First-principles data

crystal	space group	functional	lattice constant a [Å]	lattice constant b [Å]	lattice constant c [Å]	density [g/cm³]	mean distance to the nearest neighbour [Å]
orthorhombic SiWZr	Ima2, orthorhombic	DFT-PBEsol	5.101	6.236	6.145	10.30	2.608